Simulation summary

Calculations on trigonal gadolinium scandium oxide (GdScO3) (space group No. 156) with GGA-PBEsol (remark: doubtful) yield an average electron effective mass of 2.26 m_e. With GGA-PBEsol, we obtain for rhombohedral carbon (C) (space group No. 148) a modulus of rigidity (Hill average) of 499.0 GPa, a Young's modulus (Voigt–Reuss–Hill average) of 1047 GPa, a stiffness matrix element C11 of 1122 GPa, a stiffness matrix element C12 of 34.07 GPa and a stiffness matrix element C13 of 62.90 GPa. When C (diamond, Fd-3m) is measured, the shear modulus is 535.7 GPa and the Young's modulus is 1200 GPa (natural diamond). Calculations on monoclinic C5 Mo3 Si3 (space group No. 8) with GGA-PBEsol yield a density of electronic states g(E) within roughly 0.4 eV on either side of the Fermi level of 0.318 states/eV per atom. Calculations on TaSbS5 (space group Amm2) with r²SCAN (remark: doubtful) yield a density of electronic states g(E) within roughly 0.2 eV on either side of the Fermi level of 0.182 states/eV per atom.